Simulation summary

1. K3VO4 (tripotassium orthovanadate) (space group P2_13, No. 198): r2SCAN+rVV10 density 2.80 g/cm³, energy above competing phases 13 meV/atom, cohesive energy 4.78 eV/atom
2. SiO2 (silicon(IV) oxide) (space group R32, No. 155): DFT (r2SCAN) density 2.10 g/cm³, energy above competing phases 40 meV/atom; vs measured: SiO2 (hexagonal quartz-like): density = 2.65 g/cm³
3. Li2Ba3Fe4As6 (space group Fmmm): DFT (r2SCAN) density 5.46 g/cm³, cohesive energy 3.84 eV/atom, states at Fermi level 0.03 per eV per atom
4. Li3Sm3Te2O12 (space group Ia-3d): hybrid DFT (HSE06) density 6.33 g/cm³, energy above competing phases -46 meV/atom
5. titanium vanadium oxide (Ti3V2O11) (space group C2, No. 5): r2SCAN+U density 3.77 g/cm³, energy above competing phases 33 meV/atom
6. lithium zirconium sulfide (LiZr4S7) (space group P-3m1, No. 164): r2SCAN+rVV10 density 4.10 g/cm³, energy above competing phases 68 meV/atom, cohesive energy 5.70 eV/atom, states at Fermi level 0.37 per eV per atom
7. Ta6MnFe17Ga8 (space group I4mm): DFT (r2SCAN) density 10.49 g/cm³, energy above competing phases 73 meV/atom, cohesive energy 4.90 eV/atom, states at Fermi level 0.37 per eV per atom
8. Tl2Ta2SiBAsO12 (space group P2_12_12_1, No. 19): DFT (r2SCAN) density 7.00 g/cm³, energy above competing phases 15 meV/atom, cohesive energy 5.95 eV/atom